Q: What does HSE06 on r2SCAN geometries give for an In atom (bonded to 4 O at 2.06 to 2.09 Å) in low-density amorphous structure of InGaZnO4 at 4.75 grams per cubic centimetre (pristine, quenched model 8) (remark: such values missed their lab check, which had only other elements; a learned potential made the glass)?
A: The C_Q (e²qQ/h) of ¹¹⁵In is 330 MHz.